Calculated properties

[r2SCAN on HSE06 geometries] monoclinic hafnium oxide (P21/c, #14), Si–Ti complex (Si_Hf–Ti_Hf), +1 charge state, S = 1/2, symmetry close to C1 (remark: a lower, rearranged state exists): total hafnium spin population = -0.02 electrons, total oxygen spin population = 1.03 electrons, total silicon spin population = -0.01 electrons, total titanium spin population = 0.00 electrons